Computed values

tetragonal Ga2SnTe (space group I-42d) / PBEsol+D3 / V/N: 29 Å^3/atom
tetragonal BeZnTe2 (space group P-4m2), +1.6% uniaxial strain along [110] / PET-OMat-S (machine-learned potential) / V/N: 26 Å^3/atom